HCOOH(ads) → HCOO(ads) + H(ads) on Mo(321) at a CH₂CHCH₂ precoverage of 2.7 nm⁻², cell cross-section 1.11 nm^2 / optB88-vdW//rev-vdW-DF2 (remark: not checked against measurements) / reaction energy (each species adsorbed separately) -1.29 eV
WF6 adsorbed on bare Ge(111), with adatoms and rest atoms (2×2), coverage 0.60 per nm², intact / r2SCAN+rVV10 / net Bader charge on the adsorbate -0.67 e / vacuum level shift on adsorption 0.81 eV
gaseous YCl3(NMe3), name: trichloro(trimethylamine)yttrium / r2SCAN-D4//ωB97X-D3(BJ) (remark: not checked against measurements) / vertical ionization energy 9.83 eV / adiabatic ionization energy (the cation is in loosely held pieces) 8.66 eV / adiabatic electron affinity 0.34 eV / anion vertical detachment energy 0.83 eV
Al(CH₃CH(CH₂)CH₃)2F adsorbed on the aluminum-terminated (110) face of D0₂₃-type ZrAl₃ / rev-vdW-DF2 (remark: this method missed its lab check on binding energies; some starts fell apart, so it may be short-lived) / harmonic free energy of adsorption at 10 Pa (200 °C) -0.30 eV / harmonic free energy of adsorption at 10 Pa (300 °C) 0.00 eV / harmonic free energy of adsorption at 10 Pa (400 °C) 0.30 eV
Ga-doped monoclinic Hf₀.₂₅Zr₀.₇₅O₂ (P21/c) with Ga on 12.5% of cation sites and charge-compensating vacancies on 3.12% of O sites, 0 GPa, Zr₂₁Hf₇Ga₄O₆₂ quasirandom supercell, single configuration / DFT (LDA) / mean static permittivity (at fixed strain) 18.2 / lowest principal static permittivity (at fixed strain) 15.9 / middle principal static permittivity (at fixed strain) 18.5 / highest principal static permittivity (at fixed strain) 20.3
bixbyite In₂O₃, complex formed by a N substitutional on O and a Mo substitutional on In (NO–MoIn), charge +1, C1 symmetry, local vibrational mode: the highest of 2, mainly a stretch of Mo-N / RPBE at r2SCAN's lattice (remark: its lab check passed, but had no case like this) / harmonic wavenumber 833 cm-1
dissociation step *SiH(CH₃)₃ → *SiH(CH₃)₂ + *CH₃ on Si/Ir(111) with 7.8 Si atoms per nm² already on the surface, cell cross-section 1.03 nm^2 / rev-vdW-DF2 / Si-C distance in the transition state (breaking bond) 2.55 Å / magnitude of the transition state's imaginary frequency (rigid slab) 189 cm-1 / net Bader charge on the adsorbate in the transition state -0.08 e / zero-point correction to the forward barrier -0.05 eV
amorphous phase of In-Ga-Zn-O with 3:2:1 cation stoichiometry, O atom (bonded to 2 In and 1 Ga; 3.81 Å from the defect) at an O vacancy holding one H (charge -1; as H on metal; the missing O was bonded to 2 In, 1 Ga and 1 Zn; nearest metals Ga at 2.1 Å, In at 2.1 Å, Zn at 2.5 Å, In at 2.5 Å and In at 3.6 Å) / HSE06 on r2SCAN geometries (remark: such values missed their lab check; a learned potential made the glass; metals trap two of the electrons, and in HSE06 such forms are almost never as stable as charge +1; includes a lasting rearrangement of the glass) / quadrupole coupling C_Q of ¹⁷O 5.77 MHz
an O vacancy near the interface of HfO2/SiO2 on Si0.75Ge0.25(001) strained to Si, 1.2 Å into the amorphous SiO2 from interface 1, the upper (001) face of Si0.75Ge0.25 against SiO2, total charge 0, reaction: Si-Si + H2O → Si-OH + H-Si / r2SCAN + harmonic transition-state theory (remark: one path at one site in one model; may include a change elsewhere in the stack; only H's modes are counted, with one too many at the saddle; no tunnelling; not checked against measurements) / kinetic isotope effect on the forward rate, hydrogen over deuterium (at 125 °C) 1.5 / kinetic isotope effect on the forward rate, hydrogen over deuterium (at 400 °C) 1.3 / kinetic isotope effect on the reverse rate, hydrogen over deuterium (at 125 °C) 0.7 / kinetic isotope effect on the reverse rate, hydrogen over deuterium (at 400 °C) 0.8
diamond(001)-2×1, otherwise covered with H, reaction BH2* → BH* + H* (decomposition of an adsorbed fragment; the group's H moves to a surface C atom that is bonded to its site) at the two atoms of one dimer (C-BH2 and bare C), periodic surface cell, 1.01 nm² / r2SCAN+rVV10 (remark: not checked against measurements; other bonds change too; the surface rearranged as it relaxed) / reaction energy 0.37 eV
clean anatase TiO₂(101), reaction MeOH → OMe* + H* (dissociative adsorption), slab area 1.16 nm² per cell / r2SCAN+rVV10 / highest occupied level of the slab (before the step, relative to vacuum) -7.86 eV / lowest unoccupied level of the slab (before the step, relative to vacuum) -4.97 eV / change in the cell's outward dipole (at the transition state, from the surface before the step) 0.26 e Å
[Y(C₃H₂O₄)₂(H₂O)₅]⁻ in aqueous solution, square antiprismatic, singlet, ligand bound by 3 carboxyl O; ligand, in any protonation state: malonate / B3LYP-D4/C-PCM with 12 explicit outer waters / mean bond length from Y to the ligand's carboxyl O 2.349 Å / mean bond length from Y to water 2.434 Å / number of hydrogen bonds donated to the outer waters 7 / number of hydrogen bonds accepted from the outer waters 9
Th migration along the Ti-terminated Ir(111)/TiN(111) coincidence interface, 16:13 heterointerface supercell, azimuthal angle 13.9°, misfit strain of 0.8% and 0.8% accommodated in TiN / DFT (r2SCAN) (remark: this method missed its lab check; an idealized interface) / segregation energy from its most stable site in bulk Ir (negative if bound) -0.70 eV
Ti-O bond breaking by H₃PO₄(aq) in TiO₂ modeled as a TiF₃-OTi(OH)₃ cluster, 3 extra explicit H2O, [etchant] = 1 M, incoming ligand coordinates to the metal first / ωB97M-V/C-PCM//B3LYP-D4 (remark: this method missed its lab check; the change with temperature is unreliable; the metal has fewer neighbors than in many solids, so may react far more easily than its film; the metal may hold too few waters; ωB97M-V's barriers on metals are below measured ones; forms with a further bridge, which can be much lower, were left out) / log10 of the Eyring rate per bond in s⁻¹ (80 °C, 1 mol/L of etchant) 5.0 / log10 of the Eyring rate per bond in s⁻¹ (160 °C, 1 mol/L of etchant) 6.3
amorphous In-Ga oxide (In:Ga = 2:1), Ga atom (neighbours O at 1.84, 1.86, 1.87 and 2.18 Å; H at 2.05 Å; nearest metal Ga at 2.89 Å; 1.92 Å from the defect) at an O vacancy holding one H (charge 0; as H on metal; the missing O was bonded to 2 In and 2 Ga; nearest metals Ga at 1.9 Å, Ga at 2.1 Å, In at 2.2 Å, In at 2.6 Å and Ga at 3.4 Å) / HSE06 on r2SCAN geometries (remark: a learned potential made the glass; the structure isn't a minimum in HSE06; it may ionize in a larger cell; this form is never the stable one in HSE06) / net s spin on the atom (in its PAW sphere) 0.016 electrons / net p spin on the atom (in its PAW sphere) 0.018 electrons / net d spin on the atom (in its PAW sphere) 0.009 electrons
dissociation of adsorbed Al(CH₃)₂Cl into adsorbed Al(CH₃)Cl and CH₃ on the (101) surface of θ-CuAl₂, Al/Cu-terminated / rev-vdW-DF2 (remark: this method missed its lab check) / activation barrier from the adsorbed reactant 0.44 eV / energy of the transition state relative to the gas-phase reactant -0.81 eV
Cd-site-doped CdTe (F-43m) with 4.5×10²⁰ Li atoms per cm³ (3.12% of that sublattice), non-SOC calculation, ordered array of charge-neutral dopants, undoped r2SCAN+rVV10 cell parameters / LAK on r2SCAN geometries (remark: not checked against measurements) / number of free holes per dopant 1
indium zinc oxide (amorphous, 5 In per 1 Zn), O atom (bonded to 2 In and 2 Zn; 2.86 Å from the defect) at an O vacancy holding one H (charge -1; as H on metal; the missing O was bonded to 4 In; nearest metals In at 1.7 Å, In at 2.4 Å, In at 2.4 Å, In at 2.8 Å and Zn at 3.4 Å) / DFT (r2SCAN) (remark: not checked against measurements; a learned potential made the glass; metals trap two of the electrons, and in HSE06 such forms are almost never as stable as charge +1; without the cell's charged background, about 0.2 eV higher per unit of positive charge; with the core hole its sign may differ) / initial-state O 1s binding-energy shift (relative to its element's mean in the defect-free film) -0.40 eV / initial-state O 1s binding-energy shift (relative to the same atom without the defect) -0.28 eV
amorphous InGaZnO4 (cooled at 3 K/ps), Zn atom (neighbours O at 1.91, 1.95 and 2.01 Å; nearest metal Zn at 2.84 Å; 1.88 Å from the defect) at an O vacancy with one H 2.8 Å away (charge 0; as H on metal; the missing O was bonded to 1 Ga and 3 Zn; the metals nearest to the vacant site are Zn at 1.9 Å, In at 2.2 Å, Zn at 2.6 Å, Zn at 2.7 Å and Zn at 3.1 Å) / DFT (r2SCAN) (remark: not checked against measurements; a learned potential made the glass; it may ionize in a larger cell; the isotropic part lacks core polarization; this form is never the stable one in HSE06) / isotropic ⁶⁷Zn hyperfine coupling 242 MHz / principal ⁶⁷Zn hyperfine value (smallest in size) 235 MHz / principal ⁶⁷Zn hyperfine value (middle in size) 236 MHz / principal ⁶⁷Zn hyperfine value (largest in size) 256 MHz
Zr-O bond breaking by H₃PO₄(aq) in ZrO₂ modeled as a ZrF₃-OZr(OH)₃ cluster, 3 extra explicit H2O, [etchant] = 1 M, incoming ligand coordinates to the metal first / PBE0-D3(BJ)/SMD//B3LYP-D4 (remark: this method missed its lab check; the metal has fewer neighbors than in many solids, so may react far more easily than its film; the metal may hold too few waters; ωB97M-V's barriers on metals are below measured ones; forms with a further bridge, which can be much lower, were left out) / Gibbs energy barrier at 25 °C (largest rise from the reactants or any minimum reached first) 49.6 kJ/mol / log10 of the Eyring rate per bond in s⁻¹ (25 °C, 1 mol/L of etchant) 4.1
diffusion of the interstitial C along the coincidence interface of RuAl(110) with Ti(0001), matched at 10:18 surface cells, rotated by 5.3°, Ti strained by -2.2% and -4.2% / DFT (PBEsol) (remark: the same calculation in r2SCAN missed its lab check; an idealized interface; the defect probably lies lower away from the interface) / segregation energy from the same defect in bulk RuAl (negative if bound) -1.65 eV
interstitial H near the interface of HfO2 on In-terminated InP(001), 0.5 Å into the amorphous HfO2 from interface 2, the lower cation-terminated (001) face of InP against HfO2, bonded to 1 H at charge +1, bonded to 1 Hf + 1 In at charge -1, Fermi level at the VBM of InP, against H2 molecules / HISS (remark: one site in one model; the defect moves or rebonds away from this site; not checked against measurements) / formation energy (charge +1) -1.82 eV
Ni3Si (space group Pm-3m), dissolved Re, rich limits set by the pure elements or spontaneous vacancies, ignoring other compounds / PBEsol on r2SCAN geometries (remark: not checked against measurements) / equilibrium activation energy of diffusion as an interstitial, from its most stable site (Ni-rich) 6.07 eV / equilibrium activation energy of diffusion as an interstitial, from its most stable site (Si-rich) 5.40 eV
orthorhombic Sb₂Se₃ (space group Pnma), I substitutional on Se (ISe), Wyckoff position 4c, 3-fold coordinated by Sb, mean distance 2.76 Å, elemental reservoirs / hybrid DFT (HSE06) (remark: a lower state may be missing; not checked against measurements) / formation energy with Fermi level in mid gap 0.16 eV / most stable charge with Fermi level in mid gap 1 e / formation energy with Fermi level at valence band top (charge +1) -0.56 eV / formation energy with Fermi level at valence band top (charge -1) 1.91 eV